Task: estimate the one-shot HSE06 on r2SCAN+rVV10 orbitals and geometries result for a polar o-phase (Pca21) ZrO2 (100) film with 2 layers of metal ions and vacuum on both sides (P ∥ c, 2 H2O(ads) per face, 26 Å² cell) (remark: the same calculation in r2SCAN+rVV10 missed its lab check).
Answer: surface energy γ (mean of both faces, relative to the crystal and free H2O at 0 K) 0.00 J m-2

Q: What does one-shot HSE06 on r2SCAN+rVV10 orbitals and geometries give for a polar o-phase (Pca21) Hf0.5Zr0.5O2 (001) film with 2 layers of metal ions and vacuum on both sides (P ∥ c, alt. Hf/Zr planes, F⁻ ads. on (+) face, O swapped for F on (−) face, 1 each per 26 Å²) (remark: not checked against measurements; it may have no barrier to the lower form; only metastable)?
A: The surface energy γ (mean of both faces, relative to the crystal and free HF and H2O at 0 K) is 0.85 J m-2 and the E − E_ref (ref.: bulk monoclinic P21/c with isolated HF and H2O at 0 K) is 772.1 meV per cation.

Q: What does r2SCAN+rVV10 give for an isolated slab of 8 cation layers cleaved from bulk Fm-3m fluorite CeO2 parallel to (110) (H2O adsorbed on both faces, 4 per 42 Å² on each) (remark: this method missed its lab check)?
A: The surface energy γ (mean of both faces, relative to the crystal and free H2O at 0 K) is -0.24 J m-2 and the energy of adsorption on the initially bare film, per H2O (negative when energetically favoured) is -1.086 eV.

Q: What does rev-vdW-DF2 give for the (102) surface of PtSi (Pnma) (outer planes as cut: Pt/Pt/Si/Pt at depths of 0.0/0.6/1.2/1.3 Å, axes: 5.7 × 3.6 × 6.0 Å) (remark: not checked against measurements)?
A: The surface energy γ (at mid-range chemical potentials) is 1.64 J m-2, the surface energy γ (Si-poor limit) is 1.55 J m-2 and the surface energy γ (Si-rich limit) is 1.73 J m-2.

Task: estimate the r2SCAN+rVV10 result for a free-standing (001) film of 4 cation layers cut from tetragonal (P42/nmc) HfO2 (indexed on a 3.6 × 3.6 × 5.2 Å cell, bare) (remark: not checked against measurements; it may have no barrier to the lower form; only metastable).
Answer: surface energy γ (mean of both faces) 1.75 J m-2, energy above the bulk monoclinic (P21/c) polymorph 823.0 meV per cation, energy relative to the most stable structure found for this film 32 meV per cation and absolute value of the vacuum-level discontinuity across the film 0.00 eV

Q: What does LDA on r2SCAN+rVV10 geometries give for a free-standing (001)-cut slab of Pbca TiO2 (brookite) containing 6 layers of metal atoms (indices for (a, b, c) = (9.2, 5.4, 5.1) Å, 1 H2O(ads) per 50 Å² on each side) (remark: the same calculation in r2SCAN+rVV10 missed its lab check)?
A: The surface energy γ (mean of both faces, relative to the crystal and free H2O at 0 K) is 0.76 J m-2 and the energy of adsorption on the initially bare film, per H2O (negative when energetically favoured) is -1.760 eV.

Task: estimate the r2SCAN+rVV10 on rescaled PBEsol geometries result for the (2 2 -1) surface plane of MoSi2 (C11b structure, unreconstructed, vicinal to (110), lowest-energy edge termination in PBEsol at midway chemical potentials, whose least coordinated atom is Si with 5 neighbours, with 1 more Si atom per period than the crystal and its terraces would have) (remark: not checked against measurements).
Answer: surface energy γ (chemical potentials midway between the pure elements' limits) 2.61 J m-2

Q: What does one-shot HSE06 on r2SCAN+rVV10 orbitals and geometries give for a free-standing SnO2(001) thin film (rutile, P42/mnm, 7 cation layers) (clean surface) (remark: not checked against measurements)?
A: The surface energy γ (mean of both faces) is 2.08 J m-2 and the energy relative to bulk rutile (P42/mnm) is 836.5 meV per cation.

Q: What does r2SCAN+rVV10 on rescaled PBEsol geometries give for a NiSi2(223) slab (fluorite structure, unreconstructed, terrace ending in a whole Si-Ni-Si layer, vicinal to (111), lowest-energy edge termination in PBEsol at midway chemical potentials, whose least coordinated atom is Si with 5 neighbours, stoichiometric) (remark: not checked against measurements)?
A: The surface energy γ is 1.52 J m-2.

Task: estimate the r2SCAN+rVV10//rev-vdW-DF2 result for a NiSi(110) slab (Pnma) (outer planes as cut: Ni2/Si/Si/Ni at depths of 0.0/0.5/0.9/1.4 Å, axes: 5.2 × 3.4 × 5.6 Å) (remark: not checked against measurements).
Answer: surface energy γ (at mid-range chemical potentials) 2.57 J m-2

Q: What does LDA on r2SCAN+rVV10 geometries give for C2/m β-Ga2O3 as a free-standing (001) film of 6 cation layers (hkl for a 12.2 × 3.0 × 5.8 Å cell, 2×1 in-plane cell, +2 HCl per face per 37 Å²) (remark: not checked against measurements)?
A: The surface energy γ (mean of both faces, relative to the crystal and free HCl at 0 K) is -0.61 J m-2, the energy relative to the bulk β (C2/m) phase and free HCl at 0 K is -118.5 meV per cation and the energy of adsorption on the initially bare film, per HCl (negative when energetically favoured) is -2.684 eV.

Task: estimate the RPBE on rescaled PBEsol geometries result for the (132) surface of Al (Fm-3m) (unreconstructed, vicinal to (111)) (remark: not checked against measurements).
Answer: surface energy γ 0.90 J m-2
Experiment gives Al (fcc, Fm-3m) a mean surface energy of 1.169 J/m² (polycrystal, ultrasonic measurement).